{"compound": "product complex (PC) for RuH(O)F3 + H2 → RuH2(O)F2 + HF (protolysis, gas phase)", "system": "S = 0", "method": "r2SCAN-D4//ωB97X-D3(BJ)", "remark": "not checked against measurements; a species has a lower, rearranged form", "enthalpy at 298 K relative to the separated reactants [kJ/mol]": -45.7}
{"compound": "HfO2(001) (monoclinic, clean surface)", "system": "Ge atom (in GeH3; bonded to 3 H, and to O of the surface) of reacted GeH4 (split into GeH3 (on O) and H (on Hf)), coverage 0.95 × 10¹⁴ cm⁻²", "method": "r2SCAN ΔSCF on r2SCAN+rVV10 geometries", "remark": "its lab check passed, but had no case like this; the surface is metastable, as it has a lower form; a 3p hole stands in for the 3d one; other products may be lower", "core-level Ge 3d5/2 binding energy (from the vacuum level of the adsorbate-free surface, calibrated to one measured line) [eV]": 36.62}
{"compound": "V_N near the Al2SiO5/GaN(0001) interface", "system": "1.5 Å into the GaN from interface 1, the Ga face, (0001), of GaN against Al2SiO5, at a site bonded to 4 Ga, Fermi level at the VBM of GaN, against N2 molecules", "method": "HSE", "remark": "one site in one model; the defect moves or rebonds away from this site; not checked against measurements", "formation energy (charge +1) [eV]": 0.54}
{"compound": "baddeleyite (ZrO2)", "system": "germanium-tantalum pair (GeZr–TaZr), lowest-energy structure taken separately for each charge", "method": "DD-r2SCAN", "remark": "its two charges lie on unlike sites or axes; not checked against measurements", "transition level above valence band (+1/-1) [eV]": 4.17, "pressure coefficient of the transition level's height above the valence band (+1/-1) [meV/GPa]": 42, "pressure coefficient of the transition level's depth below the conduction band (+1/-1) [meV/GPa]": -40}
{"compound": "bilayer of SnSSe (S-Sn-Se from the bottom) on ZrS2 in AbC AcB stacking", "system": "stacking sequence read from the bottom up, capital letters denote anions, lattice-matched by strain", "method": "rev-vdW-DF2", "remark": "not checked against measurements; sensitive to the choice of valence shells", "interlayer spacing between the facing atomic planes [Å]": 2.928}
{"compound": "Al7BN8", "space_group": "Cm", "system": "interstitial Ar, an ordered alloy", "method": "r2SCAN with HSE06 band edges", "remark": "the carriers may be the host's own; a lower state may be missing", "zero phonon line (hole capture at charge -1) [eV]": 3.83, "relaxation energy (hole capture at charge -1) [eV]": 1.89, "mean phonon energy (hole capture at charge -1) [meV]": 66, "classical barrier to nonradiative capture (hole capture at charge -1) [eV]": 0.50, "emission width at 300 K (hole capture at charge -1) [eV]": 0.90}
{"compound": "wurtzite AlN with 8.33% of the anions replaced by P", "system": "stress: 0, cell: Al48P4N44, polarization switching: homogeneous, path: via layered hexagonal", "method": "r2SCAN+rVV10", "mean travel of the anions relative to the cations [Å]": 1.192, "effective charge of an anion over its travel [e]": -2.93}
{"compound": "amorphous In-Ga-Zn oxide (In:Ga:Zn = 4:1:1)", "system": "In atom (bonded to 5 O; 3.03 Å from the defect) at interstitial H (charge -1; as a hydroxyl; nearest metals Zn at 2.3 Å, In at 2.6 Å, In at 2.6 Å, Zn at 2.9 Å and In at 3.0 Å)", "method": "HSE06 on r2SCAN geometries", "remark": "such values missed their lab check, which had only other elements; a learned potential made the glass; it may ionize in a larger cell; metals trap two of the electrons, and in HSE06 such forms are almost never as stable as charge +1", "quadrupole coupling C_Q of ¹¹⁵In [MHz]": 430}
{"compound": "B monomer on Au(100)", "method": "RPBE", "remark": "not checked against measurements", "adsorption energy from the free atom (negative if bound) [eV]": -5.043}
{"compound": "the aqueous oxidation of the Si-Si bond of SiH2F-SiH3 (a cluster model of silicon) by H2O2 with HCl", "system": "3 further explicit waters, etchant at 1 mol/L, its parts already together, one-step oxidation", "method": "r2SCAN-D4/SMD//B3LYP-D4", "remark": "this method missed its lab check; the change with temperature is unreliable", "log10 of the Eyring rate per bond in s⁻¹ (80 °C, 1 mol/L of preassociated etchant)": 3.2}
{"compound": "amorphous In-Zn oxide (In:Zn = 1:2)", "system": "O atom (neighbours Zn at 1.94 Å (which has 5 O), In at 2.08 Å (6 O), In at 2.08 Å (5 O); 3.18 Å from the defect) at an O vacancy holding one H (charge -1; as H on metal; the missing O was bonded to 3 Zn; nearest metals Zn at 1.7 Å, Zn at 1.7 Å, Zn at 2.8 Å, Zn at 3.1 Å and In at 3.1 Å)", "method": "HSE06 on r2SCAN geometries", "remark": "such values missed their lab check; a learned potential made the glass; it may ionize in a larger cell; metals trap two of the electrons, and in HSE06 such forms are almost never as stable as charge +1; includes a lasting rearrangement of the glass", "quadrupole coupling C_Q of ¹⁷O [MHz]": 4.80, "field-gradient asymmetry η": 0.38}
{"compound": "SiHSiH(a) → 2 SiH(a) over Rh(100)", "method": "rev-vdW-DF2", "remark": "not checked against measurements; an adsorbate has partly split", "reaction energy (each species adsorbed separately) [eV]": -0.04}
{"compound": "amorphous In-Zn-O with In:Zn = 1:3", "system": "O atom (bonded to 1 In and 2 Zn; 2.71 Å from the defect) at an O vacancy (charge +2; the missing O was bonded to 2 In and 2 Zn; nearest metals In at 2.4 Å, In at 2.5 Å, Zn at 2.5 Å, Zn at 2.9 Å and Zn at 2.9 Å)", "method": "r²SCAN", "remark": "not checked against measurements; a learned potential made the glass; without the cell's charged background, about 0.2 eV higher per unit of positive charge; with the core hole its sign may differ", "initial-state O 1s binding-energy shift (relative to its element's mean in the defect-free film) [eV]": 0.10, "initial-state O 1s binding-energy shift (relative to the same atom without the defect) [eV]": 0.34}
{"compound": "Si2CN4", "space_group": "Aea2", "system": "iridium on the silicon site (IrSi), μ_Ir − μ_Ir(elemental) = 0 eV, μ_Si − μ_Si(elemental) = -2.98 eV", "method": "r2SCAN with HSE06 band edges", "remark": "the host itself is unstable; the chemical potentials are unsure; not checked against measurements", "formation energy with Fermi level at valence band top (charge +2) [eV]": 2.68, "formation energy with Fermi level at valence band top (charge +1) [eV]": 2.88, "formation energy with Fermi level at valence band top (charge 0) [eV]": 4.42, "formation energy with Fermi level at valence band top (charge -1) [eV]": 7.16, "formation energy with Fermi level at valence band top (charge -2) [eV]": 11.34, "formation energy with Fermi level in mid gap [eV]": 4.27}
{"compound": "gas-phase dissociative ionization e⁻ + MnCp(CO)2(NCMe) → MnCp(CO)2⁺ + MeCN + 2 e⁻", "system": "NCMe: acetonitrile", "method": "r2SCAN-D4//ωB97X-D3(BJ)", "remark": "not checked against measurements; a ground state's spin is unsure", "thermochemical threshold energy at 0 K [eV]": 8.53}
{"compound": "AlN", "space_group": "P6_3mc", "system": "substitutional V on the Al site at a pure-edge threading dislocation (b = a), Burgers vector 1/3⟨11-20⟩, line along [0001], glide plane (1-100), core structure: 4 ring, one defect per 10.0 Å of line", "method": "HSE06 on r2SCAN geometries", "remark": "not checked against measurements", "transition level above the bulk valence band (+1/0, in the bulk) [eV]": 2.29, "transition level above the bulk valence band (0/-1, in the bulk) [eV]": 4.67}